DFT results

When gaseous SnF(NH2)⁺ (doublet, cation of: amidofluorotin) is calculated with ωB97X-D3(BJ), the r(Sn-F) is 1.903 Å, the r(Sn-N) is 2.355 Å and the angle between the Sn–F and Sn–N bonds is 81 deg.
We ran ωB97X-D3(BJ) on gaseous SnF2Br2 (name: dibromodifluorotin) and found that its centre-to-ligand Sn–F distance is 1.892 Å, its centre-to-ligand Sn–Br distance is 2.402 Å, its angle subtended at Sn by two Br atoms is 115 deg, its angle between the Sn–Br and Sn–F bonds is 109 deg and its angle subtended at Sn by two F atoms is 105 deg.
We ran ωB97X-D3(BJ) on gaseous SnFI2⁻ (singlet, anion of: fluorodiiodotin) and found that its r(Sn-F) is 1.987 Å, its centre-to-ligand Sn–I distance is 2.802 Å, its smallest ∠(F–Sn–I) is 95 deg, its maximum F–Sn–I valence angle is 96 deg and its angle subtended at Sn by two I atoms is 97 deg.
We ran ωB97X-D3(BJ) on gaseous SnF(OH)3 (name: fluorotrihydroxotin) and found that its r(Sn-F) is 1.911 Å, its centre-to-ligand Sn–O distance is 1.927 Å, its smallest ∠(F–Sn–O) is 104 deg, its maximum F–Sn–O valence angle is 110 deg, its smallest O–Sn–O bond angle is 107 deg and its largest ∠O–Sn–O is 113 deg.
When gaseous SnF(OH)2⁺ (singlet, cation of: fluorodihydroxotin) is calculated with ωB97X-D3(BJ), the r(Sn-F) is 1.863 Å, the centre-to-ligand Sn–O distance is 1.875 Å, the angle between the Sn–F and Sn–O bonds is 119 deg and the angle subtended at Sn by two O atoms is 121 deg.
We ran ωB97X-D3(BJ) on gaseous SnF(NH2)3⁺ (doublet, cation of: triamidofluorotin) and found that its r(Sn-F) is 1.892 Å, its shortest Sn–N bond length (central atom to ligand) is 1.953 Å, its center-to-ligand d_max(Sn–N) is 2.214 Å, its smallest ∠(F–Sn–N) is 88 deg, its maximum F–Sn–N valence angle is 116 deg and its smallest N–Sn–N bond angle is 100 deg.
When gaseous SnF4(NCMe) (NCMe: acetonitrile) is calculated with PBE0-D3(BJ), the Sn-L bond length (L bound through F) is 1.897 Å, the Sn-L bond length (L bound through N) is 2.299 Å, the central Sn atomic charge from intrinsic atomic orbitals is 2.16 e and the net atomic charge of the central tin atom by Bader partitioning is 2.75 e.
We ran ωB97X-D3(BJ) on gaseous SnF3Br (name: bromotrifluorotin) and found that its centre-to-ligand Sn–F distance is 1.886 Å, its r(Sn-Br) is 2.389 Å, its angle between the Sn–Br and Sn–F bonds is 112 deg and its angle subtended at Sn by two F atoms is 107 deg.
We ran ωB97X-D3(BJ) on gaseous SnF (name: tin monofluoride) and found that its r(Sn-F) is 1.950 Å.
We ran ωB97X-D3(BJ) on gaseous SnF(NH2)2⁻ (singlet, anion of: diamidofluorotin) and found that its r(Sn-F) is 2.054 Å, its centre-to-ligand Sn–N distance is 2.114 Å, its angle between the Sn–F and Sn–N bonds is 95 deg and its angle subtended at Sn by two N atoms is 92 deg.
We ran ωB97X-D3(BJ) on gaseous SnF(dmamp) (name: (1-dimethylamino-2-methyl-2-propoxo)fluorotin) and found that its r(Sn-F) is 1.988 Å, its r(Sn-O) is 2.003 Å, its r(Sn-N) is 2.360 Å, its angle between the Sn–F and Sn–N bonds is 83 deg, its angle between the Sn–F and Sn–O bonds is 97 deg and its angle between the Sn–N and Sn–O bonds is 75 deg.
When gaseous SnF4 is calculated with PBE0-D3(BJ), the Sn-L bond length (L bound through F) is 1.878 Å, the central Sn atomic charge from intrinsic atomic orbitals is 2.25 e and the net atomic charge of the central tin atom by Bader partitioning is 2.73 e.